Computed values

[r2SCAN+rVV10] bismuth triselenide [#167]: net magnetic moment μ = 0.00 μ_B/atom
[r2SCAN+rVV10] Sc₄As₃ [#129], (111) facet: surface energy γ = 1.06 J m-2
[DFT (r2SCAN)] Be₂CON₂ [#31]: compression modulus = 217 GPa
[DFT (r2SCAN)] ZrGaSi₂ [#51]: ΔEf = -0.46 eV/atom